{"formula": "orthorhombic Sc5AsSe4", "sg": "Immm", "xc": "r2SCAN", "elongation of the equilibrium shape": 1.01, "flatness of the equilibrium shape": 1.001, "share of the equilibrium shape on its main form of face [%]": 67, "mean surface energy of the equilibrium shape [J/m²]": 0.54, "formation energy of a 5 nm particle [eV per atom]": -1.687, "sphericity of the equilibrium shape": 0.81}
{"formula": "CsRhP", "sg": "P4/nmm", "xc": "vdW-DF3-opt2", "elongation of the equilibrium shape": 1, "flatness of the equilibrium shape": 3.75, "share of the equilibrium shape on its main form of face [%]": 61, "mean surface energy of the equilibrium shape [J/m²]": 0.27, "formation energy of a 5 nm particle [eV per atom]": -0.563}
{"formula": "A15 Nb3Os", "sg": "Pm-3n", "xc": "r2SCAN", "elongation of the equilibrium shape": 1, "flatness of the equilibrium shape": 1, "mean surface energy of the equilibrium shape [J/m²]": 2.875, "formation energy of a 5 nm particle [eV per atom]": 0.064, "sphericity of the equilibrium shape": 0.99}
{"formula": "monoclinic Sc6Te2S3", "sg": "C2/m", "xc": "r2SCAN", "elongation of the equilibrium shape": 1.02, "flatness of the equilibrium shape": 1.02, "share of the equilibrium shape on its main form of face [%]": 65, "mean surface energy of the equilibrium shape [J/m²]": 0.562, "formation energy of a 5 nm particle [eV per atom]": -1.451, "sphericity of the equilibrium shape": 0.81}